Formula, Case, Theory, Result
gaseous NbF4(NCO)⁻, "doublet, anion of: tetrafluoro(isocyanato)niobium", ωB97X-D3(BJ), ZPVE 0.562 eV; lowest harmonic vibrational frequency 39 cm-1; highest vibrational frequency in the harmonic approximation 2326 cm-1
gaseous RhH(CO)4⁺, "doublet, cation of: tetracarbonylhydridorhodium", ωB97X-D3(BJ), ZPVE 1.096 eV
gaseous TaH2F3⁻, "doublet, anion of: trifluorodihydridotantalum", ωB97X-D3(BJ), ZPVE 0.485 eV; lowest harmonic vibrational frequency 80 cm-1; highest vibrational frequency in the harmonic approximation 1766 cm-1
gaseous GaMe2(SiCl3)⁺, "doublet, cation of: dimethyl(trichlorosilyl)gallium", ωB97X-D3(BJ), ZPVE 2.134 eV